Computed values

inward diffusion of O at the stepped Ir(211) surface, the most weakly bound atom of an adsorbed layer of 15.1 O atoms/nm² (11 per cell), with the others left on the surface, from its most stable site up to 2.15 Å deep to that 2.15 to 4.3 Å deep by RPBE + harmonic transition-state theory on rescaled rev-vdW-DF2 geometries and vibrations (remark: not checked against measurements) -> log₁₀[k(200 °C)/s⁻¹] -25.6, log₁₀[k(300 °C)/s⁻¹] -18.8, log₁₀[k(400 °C)/s⁻¹] -14.0